omega-Zr (#191); EAM (force field) (remark: without LO-TO splitting); highest Γ-point phonon frequency 196 cm-1
LuBi2O4Br (#123); DFT-PBEsol (remark: without LO-TO splitting); highest Γ-point phonon frequency 537 cm-1